Calculations on Ta single atom + V_S(top) + V_S(bottom), nearest pair, in free-standing 1T-PtS2 monolayer with HSE06+rVV10 on r2SCAN+rVV10 geometries (remark: not checked against measurements; may not be converged; the empty opening is metastable; a lower state that displaces an atom of the sheet isn't counted) yield a penetration barrier through the sheet from the most stable site of 1.73 eV.